Calculated properties

trigonal MgZn₅Se₂Te₄ (space group No. 156) by PBEsol → bulk modulus 51 GPa
cubic VS₂ (space group No. 205), spins parallel by HSE06 → calculated band gap 1.8 eV
orthorhombic SrPbSnO₄ (space group No. 63) by DD-RSH-CAM → calculated band gap 4.5 eV
hexagonal Cu₁₀AlPt (space group No. 189) by PBEsol → formation energy -0.1 eV/atom
orthorhombic PbGeSi₃ (space group No. 44), on the lattice of SnGeSi3 by PBEsol → density of states within about 0.2 eV of the Fermi level 0.044 states/eV per atom
tetragonal Y₂Co₅As₂ (space group No. 123), on the lattice of Y2Co5P2 by MS-PBEl → density of states within about 0.2 eV of the Fermi level 0.626 states/eV per atom, spin polarisation near the Fermi level -24.26 %, largest spin moment on one atom 1.254 μB
triclinic C₈H₁₀N₁₄O₄ (space group No. 2), -1% biaxial strain in the (001) plane by HSE06+D3 → calculated smallest direct gap 3.384 eV
rhombohedral LaY₂B₆ (space group No. 166), +3% biaxial strain in the (0001) plane by HSEsol → calculated band gap 0.0 eV
orthorhombic Cu₃ZnAl₂ (space group No. 74), -2.4% biaxial strain in the (001) plane by MACE-MPA-0 (machine-learned potential) → energy relative to the unstrained cell 10.94 meV/atom, mean in-plane stress, positive in tension -5.896 GPa
Al4B2N2As3P (space group P1), at 10 GPa by evGW0@r2SCAN → calculated band gap 0.8 eV
orthorhombic CN₂OSe₂ (space group No. 19), at 4 GPa by rev-vdW-DF2 (remark: doubtful: the cell isn't fully relaxed) → mean electron effective mass 0.95 m_e
orthorhombic CaB₄O₇ (space group No. 63), +1.2% biaxial strain in the (001) plane by r2SCAN → volume 8 Å³/atom